| Compound | Symmetry | Method | Electron Frohlich coupling | Electron polaron binding [meV] | Electron polaron mass [m_e] | Hole Frohlich coupling | Hole polaron binding [meV] | Mean longitudinal polar phonon [meV] |
|---|---|---|---|---|---|---|---|---|
| Zn3BeO4 | I-42m | r²SCAN | 1.03 | 80 | 0.35 | 2.39 | 190 | 77 |